Calculated properties

Compound	Case	Theory	Remark	Result
hydrogenated amorphous silicon carbonitride (SiCN:H) with 39% H (modelled as Si36N22C28H54)	reaction Si-H + H2 → Si-H + H2 of one molecule with one Si-H bond, at one 1.46 Å bond picked for a low product, with the attacked Si bonded to 1 H and 3 N, and the leaving H to 1 Si, before the molecule comes	r²SCAN+rVV10	the glass is a bond-switching model	attacked-Si Bader charge 3.00 e; Bader charge q(H) of the leaving atom -0.70 e
hydrogenated amorphous silicon-carbon alloy (a-SiC:H) with 42 at.% H (model composition Si₄₀C₄₄H₆₀)	reaction Si-H + H2 → Si-H + H2 of one molecule with one Si-H bond, at one 1.5 Å bond picked as typical, with the attacked Si bonded to 1 H and 3 C, and the leaving H to 1 Si, in the product	r²SCAN+rVV10	the glass is a bond-switching model	attacked-Si Bader charge 2.65 e; net atomic charge of the molecule's attacking H from Bader analysis -0.67 e
SiOCN glass (H atomic fraction 11%, model stoichiometry Si₄₀O₄₀N₁₈C₁₀H₁₄)	reaction Si-N + NH3 → Si-NH2 + H-N of one molecule with one Si-N bond, at one 1.77 Å bond picked as typical, with the attacked Si bonded to 1 O, 2 N and 1 C, and the leaving N to 3 Si at angles of 107° and 122° to the bond, in the product	r²SCAN+rVV10	the glass is a bond-switching model; other bonds change too	attacked-Si Bader charge 3.04 e; Bader charge q(N) of the leaving atom -1.93 e; net Bader charge on the reacting molecule's N -1.80 e; Bader charge of the transferred hydrogen 0.39 e
amorphous silicon oxycarbide with 9% C and no H (modelled as Si42C10O64)	reaction Si-C + HF → Si-F + H-C of one molecule with one Si-C bond, at one 1.89 Å bond picked as typical, with the attacked Si bonded to 2 O and 2 C, and the leaving C to 4 Si at angles of 84°, 103° and 112° to the bond, before the molecule comes	r²SCAN+rVV10	the glass is a bond-switching model	attacked-Si Bader charge 3.01 e; Bader charge q(C) of the leaving atom -2.68 e
normal-density SiO₂ continuous random network generated by bond switching	reaction Si-O + HF → Si-F + H-O of one molecule with one Si-O bond, product structure from scission of a representative 1.62 Å bond in a 157° Si–O–Si bridge, target Si originally bound to 4 O, departing O to 2 Si	r²SCAN+rVV10	the glass is a bond-switching model	attacked-Si Bader charge 3.29 e; Bader charge q(O) of the leaving atom -1.46 e; net Bader charge on the reacting molecule's F -0.86 e; Bader charge of the transferred hydrogen 0.65 e
SiBCN glass (H atomic fraction 8%, model stoichiometry Si₂₈B₂₄N₅₄C₈H₁₀)	reaction Si-N + HF → Si-F + H-N of one molecule with one Si-N bond, initial state with the molecule next to one typical site: 1.78 Å bond, target Si with 4 N neighbors, leaving N with 3 Si neighbors, angles to the bond 111° and 122°	r²SCAN+rVV10	the glass is a bond-switching model	attacked-Si Bader charge 3.07 e; Bader charge q(N) of the leaving atom -2.32 e; net Bader charge on the reacting molecule's F -0.80 e; Bader charge of the transferred hydrogen 0.67 e
FSG dielectric (SiOF) with [F] = 7 at.% (Si₃₆F₈O₆₈)	reaction Si-F + HCl → Si-Cl + HF of one molecule with one Si-F bond, at one 1.58 Å bond picked for a low transition state, with the attacked Si bonded to F at 1.58, O at 1.61, O at 1.61 and O at 1.61 Å, and the leaving F to 1 Si, with the molecule beside it, before it reacts	r²SCAN+rVV10	the glass is a bond-switching model	attacked-Si Bader charge 3.28 e; Bader charge q(F) of the leaving atom -0.84 e; net Bader charge on the reacting molecule's Cl -0.32 e; Bader charge of the transferred hydrogen 0.34 e
porous OSG low-k dielectric (SiCOH) with Si:CH3 = 3:2 (represented by Si₂₇C₁₈O₄₅H₅₄)	reaction Si-O + H2O → Si-OH + H-O of one molecule with one Si-O bond, state: pre-reaction complex, site: one bond selected for low TS energy, length: 1.61 Å, attacked Si neighbours: 4 O, leaving O neighbours: 2 Si, bond angle at leaving O: 133°	r²SCAN+rVV10	the glass is a bond-switching model	attacked-Si Bader charge 3.26 e; Bader charge q(O) of the leaving atom -1.63 e; net Bader charge on the reacting molecule's O -1.23 e; Bader charge of the transferred hydrogen 0.63 e
Na₂Si₂O₅ in non-crystalline form	reaction Si-O + H2O → Si-OH + H-O of one molecule with one Si-O bond, at one 1.58 Å bond picked as typical, with the attacked Si bonded to 4 O, and the leaving O to 1 Si and 3 Na at angles of 92°, 108° and 132° to the bond, at the transition state	r²SCAN+rVV10	a learned potential made the glass; other bonds change too; the attacked bond doesn't fully break	attacked-Si Bader charge 3.23 e; Bader charge q(O) of the leaving atom -1.52 e; net Bader charge on the reacting molecule's O -1.42 e; Bader charge of the transferred hydrogen 0.61 e
amorphous Si₄₆N₃₂C₂₆H₂₈ (SiCN:H, [H] = 21 at.%)	reaction Si-N + HF → Si-F + H-N of one molecule with one Si-N bond, at one 1.73 Å bond picked as typical, with the attacked Si bonded to 2 N and 2 C, and the leaving N to 3 Si at angles of 121° and 122° to the bond, in the product	r²SCAN+rVV10	the glass is a bond-switching model; the attacked bond doesn't fully break	attacked-Si Bader charge 3.01 e; Bader charge q(N) of the leaving atom -1.98 e; net Bader charge on the reacting molecule's F -0.87 e; Bader charge of the transferred hydrogen 0.43 e
amorphous Si₅₂N₅₆H₁₆ (a model of Si-rich SiN:H at 13 at.% H concentration)	reaction Si-N + H2 → Si-H + H-N of one molecule with one Si-N bond, at one 1.79 Å bond picked for a low transition state, with the attacked Si bonded to 2 N and 2 Si, and the leaving N to 3 Si at angles of 112° and 115° to the bond, before the molecule comes	r²SCAN+rVV10	the glass is a bond-switching model	attacked-Si Bader charge 1.44 e; Bader charge q(N) of the leaving atom -2.29 e
ZrSiO₄ in non-crystalline form	reaction Si-O + H2O → Si-OH + H-O of one molecule with one Si-O bond, at one 1.62 Å bond picked for a low product, with the attacked Si bonded to 4 O, and the leaving O to 1 Si and 2 Zr at angles of 90° and 171° to the bond, with the molecule beside it, before it reacts	r²SCAN+rVV10	a learned potential made the glass; other bonds change too	attacked-Si Bader charge 3.23 e; Bader charge q(O) of the leaving atom -1.48 e; net Bader charge on the reacting molecule's O -1.33 e; Bader charge of the transferred hydrogen 0.67 e
methylated silica glass (SiCOH) with three Si atoms per methyl group (simulation cell Si₃₀C₁₀O₅₅H₃₀)	reaction Si-CH3 + H2O → Si-OH + CH4 of one molecule with one Si-CH3 bond, final state of the reaction at one representative bond, initial d(Si–C) = 1.83 Å, attacked Si bound to 3 O + 1 C, leaving C to 3 H + 1 Si, initial angles to the bond at C = 110°, 111°, 111°	r²SCAN+rVV10	the glass is a bond-switching model	attacked-Si Bader charge 3.26 e; net Bader charge on the reacting molecule's O -1.46 e
BPSG oxide with atomic ratios B/Si = 3/14 and P/Si = 2/14 (simulation cell Si₂₈B₆P₄O₇₅)	reaction Si-O + NH3 → Si-NH2 + H-O of one molecule with one Si-O bond, saddle-point geometry for one typical bond, originally r(Si–O) = 1.61 Å, θ(Si–O–Si) = 150°, CN(attacked Si) = 4 O, CN(leaving O) = 2 Si	r²SCAN+rVV10	the glass is a bond-switching model	attacked-Si Bader charge 3.23 e; Bader charge q(O) of the leaving atom -1.49 e; net Bader charge on the reacting molecule's N -1.55 e; Bader charge of the transferred hydrogen 0.57 e
hydrogenated amorphous silicon nitride (a-SiN:H, 20 at.% H, Si₄₄N₆₂H₂₆ supercell)	reaction Si-N + H2 → Si-H + H-N of one molecule with one Si-N bond, reaction product for a single bond of length 1.75 Å selected for low TS energy, target Si bound to 4 N, departing N bound to 3 Si at 116° and 133° from the bond	r²SCAN+rVV10	the glass is a bond-switching model; the attacked bond doesn't fully break	attacked-Si Bader charge 2.96 e; Bader charge q(N) of the leaving atom -2.03 e; net atomic charge of the molecule's attacking H from Bader analysis -0.64 e; Bader charge of the transferred hydrogen 0.44 e
OSG (SiCOH) with one methyl group per Si atom (modeled as Si₂₂C₂₂O₃₃H₆₆)	reaction Si-O + HCl → Si-Cl + H-O of one molecule with one Si-O bond, at one 1.64 Å bond picked for a low transition state, with the attacked Si bonded to O at 1.61, O at 1.64, O at 1.64 and C at 1.84 Å, and the leaving O to 2 Si at an angle of 127° to the bond, at the transition state	r²SCAN+rVV10	the glass is a bond-switching model	attacked-Si Bader charge 3.04 e; Bader charge q(O) of the leaving atom -1.49 e; net Bader charge on the reacting molecule's Cl -0.75 e; Bader charge of the transferred hydrogen 0.65 e
a-Si:H with C_H = 10 at.% (simulation cell: H₁₂Si₁₀₈)	reaction Si-H + H2O → Si-OH + H2 of one molecule with one Si-H bond, at one 1.5 Å bond picked as typical, with the attacked Si bonded to 2 H and 2 Si, and the leaving H to 1 Si, with the molecule beside it, before it reacts	r²SCAN+rVV10	a learned potential made the glass	attacked-Si Bader charge 1.24 e; Bader charge q(H) of the leaving atom -0.65 e; net Bader charge on the reacting molecule's O -1.25 e; Bader charge of the transferred hydrogen 0.60 e
bridged organosilica glass (SiCOH) with 25% CH₂ and 75% O bridges (simulated as Si₃₂C₁₆O₄₈H₃₂)	reaction Si-O + NH3 → Si-NH2 + H-O of one molecule with one Si-O bond, at one 1.64 Å bond picked as typical, with the attacked Si bonded to 2 O and 2 C, and the leaving O to 2 Si at an angle of 131° to the bond, before the molecule comes	r²SCAN+rVV10	the glass is a bond-switching model	attacked-Si Bader charge 3.03 e; Bader charge q(O) of the leaving atom -1.64 e
MgSiO₃ in non-crystalline form	reaction Si-O + NH3 → Si-NH2 + H-O of one molecule with one Si-O bond, saddle-point geometry for one typical bond, originally r(Si–O) = 1.63 Å, θ(Si–O–Si) = 125°, CN(attacked Si) = 4 O, CN(leaving O) = 2 Si	r²SCAN+rVV10	a learned potential made the glass; other bonds change too	attacked-Si Bader charge 3.18 e; Bader charge q(O) of the leaving atom -1.54 e; net Bader charge on the reacting molecule's N -1.62 e; Bader charge of the transferred hydrogen 0.64 e
Si₂N₂O in non-crystalline form	reaction Si-O + NH3 → Si-NH2 + H-O of one molecule with one Si-O bond, at one 1.63 Å bond picked for a low transition state, with the attacked Si bonded to 3 O and 1 N, and the leaving O to 2 Si at an angle of 122° to the bond, before the molecule comes	r²SCAN+rVV10	a learned potential made the glass	attacked-Si Bader charge 3.19 e; Bader charge q(O) of the leaving atom -1.63 e